Simulation summary

compound	system	theory	remark	enthalpy relative to the separated reactants at 298 K [kJ mol⁻¹]
precursor complex for the gas-phase ZrCl<sub>4</sub> + SiCl<sub>2</sub> → Zr(SiCl<sub>3</sub>)Cl<sub>3</sub> insertion	singlet	PW6B95-D3(BJ)//ωB97X-D3(BJ)	not checked against measurements	-75.4
pre-reaction complex of the gas-phase ligand exchange AlH(CH<sub>3</sub>)<sub>2</sub> + AlI<sub>3</sub> → AlH(CH<sub>3</sub>)I + Al(CH<sub>3</sub>)I<sub>2</sub>	singlet	PW6B95-D3(BJ)//ωB97X-D3(BJ)	not checked against measurements	-143.6
gas-phase VOCl<sub>3</sub> + SiH<sub>3</sub> abstraction product complex before separation into VOCl<sub>2</sub> and SiH<sub>3</sub>Cl	doublet	PBE0-D3(BJ)//ωB97X-D3(BJ)	not checked against measurements	-206.4
intermediate of the gas-phase ligand exchange ScCp2Cl + AlH3 → ScHCp2 + AlH2Cl	singlet, with both the old and the new bonds	ωB97M-V//ωB97X-D3(BJ)	not checked against measurements	-156.7
gas-phase complex formed between MoOF<sub>4</sub> and cyclic OSiH<sub>2</sub>OSiH<sub>2</sub> before they react to yield MoO(OSiH<sub>2</sub>OSiH<sub>2</sub>F)F<sub>3</sub>	singlet; second reactant: a molecular model of a siloxane ring of two Si; surface modeled: silica	r²SCAN-D4//ωB97X-D3(BJ)	not checked against measurements	-73.5
entrance complex for the Pt(CH<sub>2</sub>)(CH<sub>3</sub>)(CO)<sub>2</sub> + H<sub>2</sub> abstraction channel of the gas-phase H + Pt(CH<sub>3</sub>)<sub>2</sub>(CO)<sub>2</sub> reaction	doublet	PW6B95-D3(BJ)//ωB97X-D3(BJ)	not checked against measurements	0.2
pre-reaction complex of the gas-phase reaction Si(OCH<sub>3</sub>)<sub>3</sub>(CH<sub>2</sub>CH<sub>2</sub>CH<sub>3</sub>) + SiF(OH)(OSiH<sub>3</sub>)<sub>2</sub> → Si(OCH<sub>3</sub>)<sub>2</sub>(CH<sub>2</sub>CH<sub>2</sub>CH<sub>3</sub>)(OSiF(OSiH<sub>3</sub>)<sub>2</sub>) + CH<sub>3</sub>OH	singlet; second reactant: a molecular model of a silanol beside a fluoride; surface modeled: silica	r²SCAN-D4//ωB97X-D3(BJ)	not checked against measurements	-53.7
intermediate species in the vapor-phase ligand exchange of Rh(CH<sub>2</sub>CHCH<sub>2</sub>)(CO)<sub>2</sub> with Si<sub>2</sub>H<sub>6</sub> producing RhH(CO)<sub>2</sub> and CH<sub>2</sub>CHCH<sub>2</sub>SiH<sub>2</sub>SiH<sub>3</sub>	singlet, whose only reacting bonds are the old Rh-C and the new Rh-H	PW6B95-D3(BJ)//ωB97X-D3(BJ)	not checked against measurements	-11.8
product complex of the gas-phase reaction Zr(N(CH3)2)4 + HOSiH2OSiH2OH → Zr(OSiH2OSiH2OH)(N(CH3)2)3 + HN(CH3)2	singlet; second reactant: a molecular model of a pair of neighbouring silanols; surface modeled: silica	PW6B95-D3(BJ)//ωB97X-D3(BJ)	not checked against measurements	-191.3
gas-phase SiBr4 + AlCl3 ligand-exchange product complex before dissociation into SiBr3Cl and AlBrCl2	S = 0	PBE0-D3(BJ)//ωB97X-D3(BJ)	not checked against measurements	-39.7
the product complex of the gas-phase protolysis CoCp(CO)2 + HI → CoI(CO)2 + CpH	singlet	ωB97M-V//ωB97X-D3(BJ)	not checked against measurements	-22.8
reactant-side complex (gas-phase oxidative addition, CuCl + HI → CuHClI)	singlet	ωB97M-V//ωB97X-D3(BJ)	not checked against measurements	-89.3